Q: What does r²SCAN ΔSCF on r²SCAN+rVV10 geometries give for a surface Ni atom (bonded to 5 Si, and to Mg of the adsorbate; 0.1 Å below the adsorbate-free surface's top heavy atom) beside adsorbed MgCp2 (with a ligand detached from its metal) on bare (010) surface of NiSi (space group Pnma, b < a and b < c) (0.89 nm⁻² coverage) (remark: its lab check passed, but had no case like this; the thin slab distorts; the surface is metastable, as it has a lower form; partly dissociated, with a bond stretched by over 18%; at best metastable, as a reacted form is lower)?
A: The core-level Ni 2p3/2 binding-energy shift (relative to the substrate's own line) is -0.57 eV, the initial-state part of the Ni 2p3/2 shift (relative to the substrate's own line) is -0.59 eV and the final-state (screening) part of the Ni 2p3/2 shift (relative to the substrate's own line) is 0.02 eV.